Simulation summary

α-cristobalite SiO2(101) slab with single (Q3) silanols at a coverage of 4.9 nm⁻², C atom (bonded to 3 H and C; one of 6 alike) of intact adsorbed Al(OiPr)3, surface concentration Γ = 0.61 nm⁻²
functional: r2SCAN ΔSCF on r2SCAN+rVV10 geometries
remark: not checked against measurements
core-level C 1s binding-energy shift (relative to C bonded to 3 H and C in gaseous Al(OiPr)3): -0.49 eV
initial-state part of the C 1s shift (relative to C bonded to 3 H and C in gaseous Al(OiPr)3): 0.13 eV
final-state (screening) part of the C 1s shift (relative to C bonded to 3 H and C in gaseous Al(OiPr)3): -0.62 eV